DFT results

formula & system & theory & remark & excess stress per surface in the direction of the 5.04 Å cell edge (positive values tensile) [N/m] & surface excess stress per side of the slab, at right angles to the 5.04 Å cell axis (negative if compressive) [N/m] & magnitude of the excess shear force per unit length per face along the 5.04 Å cell edge [N/m] \\
\hline
a free-standing (101) film of 8 cation layers cut from polar orthorhombic (Pca21) Hf0.5Zr0.5O2 & polar axis c, Hf and Zr in alternate planes, with 3 × (O replaced by 2 F) on each face per 37 Å² cell & r2SCAN+rVV10 & not checked against measurements; includes the effect of the field from its faces' net charge & -0.75 & -2.17 & 1.86 \\
a free-standing (110) film of 2 cation layers cut from tetragonal (P42/nmc) HfO2 & indexed on a 3.6 × 3.6 × 5.2 Å cell, with 2 × (O replaced by 2 F) on each face per 26 Å² cell & r2SCAN+rVV10 & not checked against measurements; the film left that phase as it relaxed, and what it became depends on the search & -0.72 & -2.49 & 0.00 \\